At the r2SCAN level, Hf2W4Al3C3 (No. 15) shows an electron occupation of the 2p subshell per carbon atom of 3.2 and an occupied C 2p band center relative to the Fermi level of -5.51 eV. According to r2SCAN+rVV10, C18H11N3O2 (No. 1) has an electron occupation of the 2p subshell per nitrogen atom of 2.9 and a barycentre of the filled part of the N 2p band referenced to the valence band edge E_v of -4.82 eV. At the r2SCAN level, BaSrMgWO6 (F-43m) shows an electron occupation of the 5p subshell per barium atom of 5.9, a barycentre of the filled part of the Ba 5p band referenced to the valence band edge E_v of -10.13 eV, an electron occupation of the 5d subshell per tungsten atom of 3.1, a barycentre of the filled part of the W 5d band referenced to the valence band edge E_v of -4.09 eV, an electron occupation of the 2p subshell per oxygen atom of 5.1 and a barycentre of the filled part of the O 2p band referenced to the valence band edge E_v of -2.08 eV. According to r2SCAN, HfRhPt (P63/mmc) has an electron occupation of the 5d subshell per hafnium atom of 2.8, an occupied Hf 5d band center relative to the Fermi level of -3.46 eV, an electron occupation of the 4d subshell per rhodium atom of 8.4, an occupied Rh 4d band center relative to the Fermi level of -2.80 eV, an electron occupation of the 5d subshell per platinum atom of 8.9 and an occupied Pt 5d band center relative to the Fermi level of -3.79 eV. At the r2SCAN+U+rVV10 level, MnO2 (manganese(IV) oxide) (No. 166) shows an electron occupation of the 3d subshell per manganese atom of 4.8, a barycentre of the filled part of the Mn 3d band referenced to the valence band edge E_v of -3.85 eV, an electron occupation of the 2p subshell per oxygen atom of 4.8 and a barycentre of the filled part of the O 2p band referenced to the valence band edge E_v of -2.88 eV. According to r2SCAN, MgZr4Rh (No. 123) has an electron occupation of the 4d subshell per zirconium atom of 3.1, an occupied Zr 4d band center relative to the Fermi level of -1.68 eV, an electron occupation of the 4d subshell per rhodium atom of 8.3 and an occupied Rh 4d band center relative to the Fermi level of -3.06 eV. According to r2SCAN+U, Sr6CuRu2O12 (No. 12) has an electron occupation of the 3d subshell per copper atom of 9.2, a barycentre of the filled part of the Cu 3d band referenced to the valence band edge E_v of -3.32 eV, an electron occupation of the 4d subshell per ruthenium atom of 5.6, a barycentre of the filled part of the Ru 4d band referenced to the valence band edge E_v of -4.21 eV, an electron occupation of the 2p subshell per oxygen atom of 5.1 and a barycentre of the filled part of the O 2p band referenced to the valence band edge E_v of -2.41 eV. According to r2SCAN, TlZn4Sb3O12 (No. 146) has an electron occupation of the 5s subshell per antimony atom of 0.7, a barycentre of the filled part of the Sb 5s band referenced to the valence band edge E_v of -8.65 eV, an electron occupation of the 5p subshell per antimony atom of 1.1, a barycentre of the filled part of the Sb 5p band referenced to the valence band edge E_v of -5.21 eV, an electron occupation of the 2p subshell per oxygen atom of 5.1 and a barycentre of the filled part of the O 2p band referenced to the valence band edge E_v of -3.08 eV. At the r2SCAN+rVV10 level, Na3LaNp2Se6 (No. 12) shows an electron occupation of the 5d subshell per lanthanum atom of 1.8, an electron occupation of the 4f subshell per lanthanum atom of 0.2, a barycentre of the filled part of the La 4f band referenced to the valence band edge E_v of -2.18 eV, an electron occupation of the 6d subshell per neptunium atom of 1.9, an electron occupation of the 5f subshell per neptunium atom of 4.2 and a barycentre of the filled part of the Np 5f band referenced to the valence band edge E_v of -0.73 eV. According to r2SCAN+rVV10, Rb3KCu2Sb2 (Pm) has an electron occupation of the 5s subshell per antimony atom of 1.7, a barycentre of the filled part of the Sb 5s band referenced to the valence band edge E_v of -8.35 eV, an electron occupation of the 5p subshell per antimony atom of 4.6 and a barycentre of the filled part of the Sb 5p band referenced to the valence band edge E_v of -1.31 eV. At the r2SCAN level, WRu3Ga2 (No. 123) shows an electron occupation of the 5d subshell per tungsten atom of 4.6, an occupied W 5d band center relative to the Fermi level of -3.82 eV, an electron occupation of the 4d subshell per ruthenium atom of 7.4, an occupied Ru 4d band center relative to the Fermi level of -2.82 eV, an electron occupation of the 4s subshell per gallium atom of 1.0 and an occupied Ga 4s band center relative to the Fermi level of -7.77 eV. According to r2SCAN, Ba2Ag2ZnO2Se2 (No. 139) has an electron occupation of the 2p subshell per oxygen atom of 5.3, a barycentre of the filled part of the O 2p band referenced to the valence band edge E_v of -2.28 eV, an electron occupation of the 4p subshell per selenium atom of 5.1 and a barycentre of the filled part of the Se 4p band referenced to the valence band edge E_v of -2.36 eV. According to r2SCAN, IrAsSe (No. 198) has an electron occupation of the 5d subshell per iridium atom of 7.9, a barycentre of the filled part of the Ir 5d band referenced to the valence band edge E_v of -2.43 eV, an electron occupation of the 4s subshell per arsenic atom of 1.7, a barycentre of the filled part of the As 4s band referenced to the valence band edge E_v of -10.71 eV, an electron occupation of the 4p subshell per arsenic atom of 3.3 and a barycentre of the filled part of the As 4p band referenced to the valence band edge E_v of -3.44 eV. According to r2SCAN, ScPd4Al3 (No. 166) has an electron occupation of the 3d subshell per scandium atom of 1.7, an occupied Sc 3d band center relative to the Fermi level of -3.04 eV, an electron occupation of the 4d subshell per palladium atom of 9.3, an occupied Pd 4d band center relative to the Fermi level of -3.99 eV, an electron occupation of the 3p subshell per aluminum atom of 2.3 and an occupied Al 3p band center relative to the Fermi level of -3.86 eV. According to r2SCAN, MoSi2-type Ti2Zn has an electron occupation of the 3d subshell per titanium atom of 3.0, an occupied Ti 3d band center relative to the Fermi level of -1.39 eV, an electron occupation of the 3d subshell per zinc atom of 9.9 and an occupied Zn 3d band center relative to the Fermi level of -7.32 eV. According to r2SCAN, BaPt2In2 (No. 15) has an electron occupation of the 5p subshell per indium atom of 2.1 and an occupied In 5p band center relative to the Fermi level of -3.03 eV.